Computed values

Q: What does optPBE-vdW give for a (11$\bar{2}$0) slab of ordered In$_{0.75}$Al$_{0.25}$As [P3m1] (10.5 Å slab)?
A: The electron affinity is 4.31 eV.

Q: What does sX-LDA give for the (11-20) surface of CsAcSSe [R3m] (6.7 Å film)?
A: The electron affinity is 2.07 eV.

Task: estimate the TASK result for a (110) slab of SrPS$_4$ [P$\bar{1}$] (10.8 Å slab).
Answer: electron affinity 3.19 eV

Task: estimate the r²SCAN result for a (11$\bar{2}$0) slab of delafossite CuAlO$_2$ [R$\bar{3}$m] (5.7 Å slab).
Answer: electron affinity 2.84 eV

Task: estimate the AM05 result for the (001) surface of rock-salt SrS [Fm-3m] (12.0 Å film).
Answer: electron affinity 1.61 eV

Task: estimate the HSE06+D3(BJ) result for a freestanding sheet of ordered Hf$_{0.6}$Ti$_{0.4}$S$_2$ [C2/m] (2-layer-thick film).
Answer: electron affinity 5.40 eV

Q: What does HSE03 give for a (100) slab of LaFe$_2$AlO$_6$ [Imm2] (8.4 Å slab)?
A: The electron affinity is 4.72 eV.

Q: What does r²SCAN give for the (110) surface of In3NP2 [Cmc21] (7.7 Å film)?
A: The electron affinity is 4.14 eV.

Q: What does GGA-PBEsol give for a (11$\bar{2}$0) slab of Al$_4$PAsSb$_2$ [P3m1] (6.2 Å slab)?
A: The electron affinity is 4.57 eV.

Q: What does HSE give for the (100) surface of MnAuO3 [P21/m] (17.8 Å film) (remark: not the ground state)?
A: The electron affinity is 5.68 eV.

Task: estimate the TASK result for a (100) slab of SrCl$_4$ [P$\bar{1}$] (10.2 Å slab).
Answer: electron affinity 4.73 eV

Q: What does r²SCAN give for a (100) slab of In$_3$Ga$_2$PSb$_4$ [Imm2] (8.8 Å slab)?
A: The electron affinity is 3.97 eV.

Q: What does r²SCAN give for a (101) slab of CuSO$_4$ [P$\bar{4}$2c] (3.9 Å slab)?
A: The electron affinity is 6.71 eV.

Q: What does GGA-PBEsol give for a (10$\bar{1}$0) slab of SrSn$_2$Se$_3$ [P$\bar{3}$m1] (3.7 Å slab)?
A: The electron affinity is 4.10 eV.

Q: What does WC give for a (110) slab of SrSnS$_2$ [Pmn2$_1$] (11.7 Å slab)?
A: The electron affinity is 2.34 eV.

Q: What does HSE give for the (11-20) surface of YTlSSe [P63mc] (4.0 Å film)?
A: The electron affinity is 2.57 eV.